Calculated properties

HSE06 hybrid DFT run on GeSe2 [I-42d], +1.6% biaxial strain in the (001) plane finished: calculated Eg = 2.69 eV; vs measured: unstrained GeSe2 (amorphous): optical gap 2.25 eV
HSEsol run on MgHg2Zn3Te6 [P3m1], -3.6% biaxial strain in the (10-10) plane, other dimensions held finished: calculated Eg = 1.23 eV
r2SCAN meta-GGA run on VMnIrRh intermetallic [Pmmm], +4.5% biaxial strain in (001), no Poisson relaxation (remark: doubtful) finished: calculated Eg = 0.00 eV
HSE06 hybrid DFT run on FePb2C6P6 [P-3] finished: calculated Eg = 1.53 eV